Relaxed structures from a DFT study of P on C's site at the Si core of the 30° Shockley partial in SiC (F-43m)

They can include metastable forms and reference structures, such as a clean host or a free molecule. Learned potentials proposed many of the starting structures, and made any amorphous part.

The defect in the dipole's cell (C287PSi288, charge +1), relaxed in r2SCAN:
576
Lattice="16.4965 -15.1155 0.7512 15.6266 15.1155 -0.6638 0 0 12.3218" pbc="T T T"
C 9.61 7.219 -0.266
Si 20.333 5.36 -0.165
C 20.318 7.233 -0.173
Si 11.406 7.846 -0.186
Si 22.089 7.867 -0.231
C 11.425 9.743 -0.165
C 16.849 2.198 -0.052
Si 13.269 2.824 -0.09
Si 18.607 2.838 -0.075
C 13.222 4.709 -0.14
C 18.569 4.718 -0.123
Si 15 5.338 -0.12
C 14.986 7.224 -0.132
Si 16.765 7.853 -0.128
C 16.771 9.738 -0.104
Si 13.223 10.367 -0.107
Si 18.548 10.365 -0.124
C 18.57 12.249 -0.073
Si 11.665 0.298 0.042
Si 16.925 0.313 0.035
C 13.272 12.259 -0.038
Si 15.073 12.897 -0.019
C 9.974 -0.364 0.115
Si 9.987 -2.252 0.229
Si 20.624 -2.203 0.201
Si 22.128 0.434 0.165
C 22.516 -5.354 0.329
Si 8.252 -4.812 0.364
Si 24.324 -4.742 0.422
C 8.273 -2.994 0.359
C 24.332 -2.83 0.391
C 6.462 -5.388 0.451
Si 4.707 -2.233 0.546
Si 26.162 -2.19 0.659
C 4.738 -0.337 0.657
Si 3.052 0.318 0.742
C 31.693 -0.322 0.842
C 26.298 -0.294 0.938
Si 29.943 0.317 0.895
C 3.239 2.209 0.912
Si 5.06 2.816 0.974
Si 26.526 2.897 1.13
C 5.098 4.709 1.059
C 24.749 2.344 1.247
C 26.543 4.767 1.163
Si 6.904 5.309 1.193
C 7.369 -0.502 1.258
C 8.785 2.142 1.318
C 10.525 4.696 1.332
Si 22.991 5.399 1.284
C 22.981 7.262 1.292
Si 8.713 7.85 1.253
Si 10.565 2.805 1.386
Si 21.248 2.889 1.428
C 15.9 4.711 1.428
C 21.225 4.755 1.374
Si 12.313 5.33 1.383
Si 17.671 5.345 1.418
C 12.305 7.222 1.367
C 17.655 7.226 1.407
Si 14.092 7.85 1.406
Si 19.428 7.858 1.378
C 14.107 9.74 1.432
C 19.429 9.735 1.398
Si 15.894 10.369 1.447
C 14.177 2.194 1.475
C 19.505 2.212 1.475
Si 15.944 2.827 1.476
C 15.937 12.259 1.507
Si 17.723 12.896 1.495
C 12.522 -0.327 1.62
C 17.823 -0.319 1.596
C 23.078 -0.314 1.559
Si 9.001 0.267 1.571
Si 14.274 0.309 1.585
Si 19.56 0.326 1.583
Si 24.73 0.528 1.594
C 14.406 -12.902 1.687
Si 16.19 -12.271 1.668
C 16.232 -10.382 1.729
Si 18.019 -9.757 1.742
Si 16.216 -4.721 1.741
C 16.168 -2.836 1.691
Si 12.607 -2.211 1.707
Si 17.933 -2.206 1.691
Si 12.692 -9.735 1.775
C 12.689 -7.856 1.794
C 18.03 -7.866 1.766
Si 14.464 -7.231 1.764
Si 19.817 -7.245 1.803
C 19.808 -5.351 1.785
C 14.443 -5.348 1.753
Si 10.886 -4.733 1.815
Si 21.593 -4.725 1.839
C 10.854 -2.853 1.78
C 21.551 -2.83 1.778
Si 7.359 -2.303 1.839
Si 23.326 -2.178 1.817
C 23.416 -7.896 1.925
Si 9.134 -7.241 1.894
C 9.123 -5.376 1.907
C 25.228 -5.357 1.985
Si 5.574 -4.76 2.006
C 5.589 -2.89 2.035
Si 27.032 -4.738 2.118
Si 5.8 0.272 2.113
C 27.071 -2.841 2.191
Si 28.892 -2.219 2.262
C 2.195 -0.326 2.275
Si 0.451 0.316 2.324
C 29.034 -0.323 2.408
Si 27.303 0.323 2.494
C 5.99 2.152 2.504
C 27.379 2.224 2.636
Si 25.66 5.39 2.726
Si 7.817 2.739 2.782
Si 23.888 2.954 2.819
C 7.814 4.658 2.769
C 23.874 4.803 2.809
Si 9.608 5.31 2.846
C 9.612 7.217 2.816
Si 22.091 7.876 2.849
C 22.156 2.232 2.947
C 13.218 4.705 2.941
Si 20.331 5.369 2.919
C 14.986 7.223 2.949
C 20.318 7.243 2.91
Si 11.406 7.847 2.895
C 11.425 9.745 2.916
C 11.481 2.18 2.968
C 16.848 2.2 3.029
Si 13.262 2.818 2.993
Si 18.605 2.841 3.008
C 18.568 4.723 2.959
Si 14.999 5.336 2.961
Si 16.766 7.855 2.952
C 16.777 9.742 2.975
Si 13.221 10.368 2.975
Si 18.558 10.371 2.956
C 13.265 12.261 3.044
C 18.602 12.261 3.005
C 15.182 -0.321 3.133
C 20.476 -0.308 3.135
Si 11.581 0.3 3.134
Si 16.928 0.314 3.119
Si 22.213 0.337 3.091
Si 15.064 12.897 3.061
C 17.063 -12.904 3.197
Si 13.534 -12.264 3.246
Si 18.859 -12.276 3.211
C 13.508 -2.841 3.246
Si 15.266 -2.206 3.22
C 9.789 -0.345 3.216
C 13.567 -10.375 3.299
C 18.906 -10.384 3.283
Si 20.703 -9.767 3.34
Si 15.348 -9.749 3.278
C 15.354 -7.861 3.301
Si 11.801 -7.233 3.347
Si 17.135 -7.236 3.302
C 11.784 -5.357 3.34
C 17.118 -5.347 3.29
Si 13.55 -4.723 3.294
Si 18.898 -4.723 3.309
C 18.85 -2.833 3.255
Si 9.943 -2.22 3.313
Si 20.621 -2.197 3.278
C 10.03 -7.863 3.406
C 20.721 -7.868 3.357
Si 22.517 -7.247 3.436
C 22.522 -5.334 3.405
C 24.333 -2.755 3.424
C 6.454 -5.369 3.532
Si 8.216 -4.732 3.451
Si 24.32 -4.69 3.478
C 8.178 -2.816 3.451
Si 4.769 -2.241 3.621
Si 26.186 -2.189 3.731
C 4.951 -0.349 3.712
Si 3.153 0.303 3.804
C 31.662 -0.323 3.924
C 26.428 -0.319 4.037
Si 29.917 0.319 3.979
Si 24.785 0.531 3.955
C 3.264 2.198 3.985
Si 5.075 2.808 4.047
C 5.105 4.707 4.131
Si 26.542 2.907 4.212
C 26.551 4.774 4.244
C 24.783 2.347 4.332
Si 6.907 5.312 4.269
Si 8.711 7.864 4.326
C 8.751 2.123 4.417
C 10.519 4.686 4.414
C 21.227 4.74 4.445
Si 22.987 5.402 4.366
C 12.304 7.218 4.447
C 22.979 7.264 4.371
C 19.504 2.211 4.549
Si 10.551 2.79 4.473
Si 21.256 2.861 4.485
C 15.899 4.712 4.509
Si 12.31 5.325 4.464
Si 17.669 5.346 4.498
C 17.654 7.227 4.488
Si 14.092 7.848 4.486
Si 19.426 7.86 4.46
C 14.109 9.739 4.51
C 19.426 9.735 4.483
Si 15.895 10.369 4.525
C 23.207 -0.269 4.608
Si 14.274 0.309 4.647
Si 19.575 0.326 4.65
C 14.177 2.194 4.553
Si 15.943 2.829 4.555
C 15.939 12.259 4.58
Si 17.726 12.897 4.565
Si 16.185 -12.269 4.748
C 12.527 -0.33 4.668
C 17.829 -0.316 4.674
C 14.398 -12.901 4.766
C 16.23 -10.379 4.809
Si 18.017 -9.752 4.822
C 18.032 -7.861 4.846
Si 14.465 -7.229 4.846
C 14.445 -5.346 4.836
Si 16.217 -4.72 4.822
C 10.854 -2.858 4.835
C 16.168 -2.834 4.774
Si 12.606 -2.213 4.774
Si 17.933 -2.202 4.772
Si 8.928 0.259 4.823
Si 12.695 -9.731 4.856
C 12.691 -7.853 4.877
Si 19.821 -7.237 4.883
C 19.815 -5.342 4.866
Si 10.887 -4.736 4.881
Si 21.604 -4.708 4.916
C 21.575 -2.808 4.853
Si 23.366 -2.143 4.885
C 23.418 -7.89 5.002
Si 9.134 -7.244 4.954
C 9.124 -5.38 4.952
C 25.222 -5.335 5.052
Si 5.571 -4.764 5.099
C 5.576 -2.898 5.148
Si 7.336 -2.295 5.101
Si 27.029 -4.733 5.198
C 27.067 -2.838 5.279
Si 28.887 -2.212 5.347
C 2.209 -0.323 5.317
Si 0.46 0.316 5.376
Si 5.722 0.29 5.366
C 29.02 -0.316 5.509
Si 27.272 0.338 5.584
C 5.957 2.176 5.603
C 7.341 -0.49 5.682
C 27.384 2.233 5.72
C 7.809 4.667 5.85
Si 25.657 5.397 5.804
Si 7.798 2.754 5.872
Si 23.893 2.925 5.875
C 23.877 4.79 5.881
Si 9.606 5.313 5.924
C 9.612 7.219 5.889
Si 22.088 7.869 5.928
C 11.498 2.182 6.047
C 22.157 2.238 6.012
C 13.221 4.709 6.021
C 18.566 4.72 6.037
Si 15 5.338 6.041
Si 20.331 5.362 5.989
C 14.986 7.224 6.03
C 20.317 7.236 5.986
Si 11.407 7.847 5.973
Si 16.764 7.854 6.034
C 11.428 9.744 5.993
Si 18.547 10.366 6.038
Si 22.256 0.356 6.088
C 16.845 2.199 6.108
Si 13.268 2.824 6.072
Si 18.604 2.839 6.08
C 16.771 9.739 6.057
Si 13.224 10.368 6.052
C 18.569 12.25 6.088
C 13.275 12.259 6.119
Si 15.075 12.898 6.139
C 15.165 -0.32 6.212
C 20.502 -0.299 6.188
Si 11.664 0.298 6.203
Si 16.919 0.314 6.192
C 17.067 -12.903 6.27
Si 13.536 -12.262 6.328
Si 18.864 -12.276 6.284
C 13.498 -2.836 6.328
C 18.857 -2.829 6.333
Si 15.26 -2.205 6.299
Si 20.629 -2.187 6.345
C 9.973 -0.364 6.276
C 13.57 -10.373 6.38
C 18.908 -10.384 6.357
Si 20.705 -9.77 6.415
Si 15.35 -9.747 6.359
C 15.356 -7.86 6.381
C 20.723 -7.87 6.436
Si 11.798 -7.227 6.427
Si 17.137 -7.234 6.383
C 11.776 -5.349 6.421
C 17.122 -5.346 6.37
Si 13.545 -4.72 6.374
Si 18.902 -4.719 6.388
Si 9.987 -2.252 6.389
C 10.022 -7.848 6.486
Si 22.517 -7.248 6.514
C 22.522 -5.335 6.485
Si 8.251 -4.812 6.524
C 8.272 -2.993 6.52
C 24.328 -2.761 6.507
C 6.461 -5.386 6.611
Si 24.319 -4.691 6.554
Si 4.707 -2.232 6.707
Si 26.162 -2.179 6.807
C 4.737 -0.337 6.817
Si 3.051 0.319 6.902
C 31.699 -0.322 6.996
Si 29.953 0.319 7.042
C 26.33 -0.288 7.09
C 3.238 2.21 7.072
Si 5.06 2.817 7.134
C 5.099 4.71 7.219
Si 26.534 2.908 7.281
C 26.547 4.774 7.322
C 7.368 -0.502 7.419
C 24.756 2.365 7.391
Si 6.905 5.311 7.352
Si 22.99 5.405 7.437
Si 8.713 7.854 7.402
C 8.785 2.142 7.479
Si 10.564 2.805 7.547
Si 21.253 2.879 7.542
C 10.525 4.697 7.491
C 21.228 4.748 7.519
Si 12.312 5.331 7.544
C 12.304 7.223 7.528
C 22.981 7.266 7.451
Si 19.429 7.857 7.539
C 23.11 -0.295 7.628
C 14.177 2.195 7.636
C 19.507 2.212 7.624
Si 15.944 2.828 7.636
C 15.9 4.712 7.59
Si 17.672 5.345 7.578
C 17.655 7.226 7.569
Si 14.092 7.851 7.567
C 14.106 9.741 7.593
C 19.429 9.735 7.559
Si 15.893 10.37 7.608
C 17.827 -0.318 7.742
Si 9 0.267 7.732
Si 14.273 0.31 7.746
Si 19.567 0.326 7.698
Si 24.76 0.545 7.684
C 15.936 12.26 7.668
Si 17.723 12.896 7.656
C 14.409 -12.9 7.844
Si 16.192 -12.27 7.827
Si 17.936 -2.204 7.848
C 12.522 -0.326 7.782
C 16.234 -10.38 7.888
Si 18.02 -9.755 7.902
Si 12.695 -9.73 7.934
C 18.033 -7.864 7.926
Si 14.466 -7.229 7.925
C 14.445 -5.346 7.913
C 19.812 -5.347 7.946
Si 16.218 -4.72 7.9
C 10.854 -2.852 7.941
C 16.171 -2.834 7.852
C 21.562 -2.821 7.932
Si 12.607 -2.21 7.868
C 12.691 -7.852 7.955
Si 19.82 -7.242 7.963
Si 10.887 -4.732 7.975
Si 21.6 -4.72 7.995
Si 7.358 -2.303 8
Si 23.337 -2.165 7.955
C 23.417 -7.893 8.082
Si 9.135 -7.239 8.053
C 9.123 -5.375 8.068
C 25.229 -5.352 8.121
Si 5.574 -4.76 8.167
C 5.589 -2.89 8.196
Si 27.033 -4.735 8.271
C 27.074 -2.837 8.343
Si 5.799 0.272 8.274
Si 28.898 -2.219 8.417
C 2.195 -0.325 8.436
Si 0.451 0.316 8.484
C 29.066 -0.324 8.557
Si 27.351 0.326 8.627
C 5.989 2.151 8.665
C 27.386 2.232 8.792
Si 7.816 2.739 8.942
C 7.813 4.658 8.929
Si 25.665 5.401 8.884
Si 22.132 0.41 9.045
Si 23.892 2.979 8.956
C 23.875 4.819 8.965
Si 9.607 5.311 9.005
C 9.61 7.219 8.972
Si 22.092 7.875 9.009
C 11.482 2.181 9.129
C 22.152 2.269 9.084
C 13.218 4.705 9.102
C 18.571 4.72 9.117
Si 14.999 5.337 9.122
Si 20.336 5.361 9.073
C 14.986 7.224 9.11
C 20.321 7.237 9.068
Si 11.404 7.848 9.055
Si 16.767 7.854 9.114
C 11.421 9.747 9.076
C 16.777 9.742 9.137
Si 13.219 10.37 9.136
Si 18.558 10.37 9.117
C 16.852 2.199 9.187
Si 13.262 2.818 9.154
Si 18.609 2.839 9.16
C 13.262 12.263 9.206
C 18.601 12.26 9.167
Si 15.063 12.898 9.223
C 15.187 -0.32 9.291
C 20.457 -0.307 9.266
Si 11.582 0.3 9.296
Si 16.935 0.314 9.273
C 17.062 -12.904 9.358
Si 13.541 -12.259 9.404
Si 18.859 -12.277 9.371
C 18.905 -10.386 9.443
Si 15.351 -9.747 9.438
C 17.119 -5.347 9.45
C 13.51 -2.84 9.407
C 18.855 -2.833 9.416
Si 15.268 -2.205 9.379
Si 20.627 -2.202 9.426
C 9.789 -0.344 9.377
C 13.571 -10.371 9.459
Si 20.702 -9.77 9.5
C 15.355 -7.859 9.461
C 20.72 -7.872 9.518
Si 11.804 -7.229 9.507
Si 17.135 -7.236 9.462
C 11.786 -5.354 9.5
Si 13.552 -4.721 9.454
Si 18.898 -4.725 9.468
Si 9.943 -2.219 9.474
C 10.032 -7.857 9.566
Si 22.516 -7.256 9.595
C 22.522 -5.344 9.565
Si 8.216 -4.732 9.612
Si 24.332 -4.726 9.622
C 8.179 -2.816 9.612
C 24.351 -2.802 9.575
C 6.454 -5.37 9.693
Si 4.768 -2.242 9.783
Si 26.201 -2.197 9.888
C 4.949 -0.349 9.874
Si 3.151 0.302 9.966
Si 25.002 0.645 9.986
C 31.665 -0.323 10.088
Si 29.922 0.319 10.143
C 3.262 2.197 10.146
C 26.515 -0.326 10.177
Si 5.074 2.805 10.208
C 5.104 4.704 10.293
Si 26.567 2.942 10.374
C 26.561 4.796 10.405
Si 6.906 5.308 10.43
C 24.801 2.397 10.476
Si 22.99 5.402 10.529
C 22.981 7.263 10.533
Si 8.711 7.853 10.487
C 8.751 2.123 10.578
Si 10.551 2.791 10.634
Si 21.25 2.865 10.65
C 10.517 4.687 10.575
C 21.23 4.739 10.606
Si 12.309 5.326 10.625
C 12.302 7.219 10.608
C 17.655 7.225 10.649
Si 14.091 7.849 10.647
Si 19.428 7.855 10.62
C 19.427 9.732 10.643
C 14.18 2.194 10.713
C 19.506 2.21 10.709
Si 15.947 2.827 10.715
C 15.901 4.711 10.669
Si 17.673 5.343 10.658
C 14.106 9.739 10.672
Si 15.894 10.369 10.686
C 15.938 12.259 10.743
Si 17.725 12.897 10.727
C 12.53 -0.329 10.829
C 17.832 -0.317 10.832
P 23.263 -0.283 10.815
Si 14.278 0.309 10.807
Si 19.573 0.331 10.804
C 14.398 -12.901 10.928
Si 16.185 -12.271 10.91
C 16.17 -2.833 10.935
Si 12.607 -2.213 10.935
Si 17.935 -2.204 10.932
C 16.229 -10.381 10.97
Si 18.015 -9.756 10.983
Si 12.705 -9.72 11.017
C 18.027 -7.867 11.007
C 12.695 -7.845 11.038
Si 19.814 -7.251 11.045
Si 14.468 -7.226 11.007
C 19.801 -5.36 11.027
C 14.446 -5.344 10.996
Si 10.888 -4.735 11.042
Si 16.218 -4.719 10.983
C 10.855 -2.857 10.996
C 21.554 -2.855 11.023
Si 8.928 0.259 10.984
Si 9.135 -7.243 11.115
C 9.124 -5.38 11.113
Si 21.584 -4.751 11.079
Si 23.391 -2.418 11.105
C 23.416 -7.897 11.163
C 25.221 -5.349 11.217
Si 5.571 -4.765 11.26
C 5.577 -2.899 11.309
Si 7.336 -2.296 11.262
Si 27.027 -4.738 11.362
C 27.063 -2.839 11.444
Si 28.887 -2.212 11.513
C 2.207 -0.323 11.48
Si 0.457 0.315 11.542
Si 5.722 0.289 11.527
C 29.025 -0.316 11.68
C 7.341 -0.49 11.843
Si 27.28 0.338 11.763
C 5.957 2.175 11.764
C 27.381 2.235 11.883
Si 7.797 2.754 12.034
C 7.808 4.666 12.012
C 23.879 4.784 12.045
Si 25.658 5.398 11.969
Si 23.897 2.918 12.053
Si 9.605 5.312 12.087
C 11.498 2.183 12.207
C 22.137 2.274 12.207
C 17.065 -12.905 12.433
Si 18.862 -12.279 12.446
C 15.17 -0.32 12.374
C 20.454 -0.307 12.374
Si 13.537 -12.262 12.492
C 13.57 -10.374 12.542
C 18.906 -10.388 12.518
Si 15.35 -9.748 12.521
C 15.355 -7.861 12.543
Si 17.135 -7.237 12.544
C 17.118 -5.349 12.531
Si 13.546 -4.72 12.536
C 13.499 -2.836 12.488
C 18.852 -2.834 12.495
Si 15.261 -2.205 12.46
Si 20.703 -9.776 12.577
C 20.718 -7.878 12.598
C 10.022 -7.848 12.648
Si 11.799 -7.227 12.589
C 11.776 -5.349 12.582
Si 18.896 -4.726 12.551
Si 22.513 -7.262 12.678
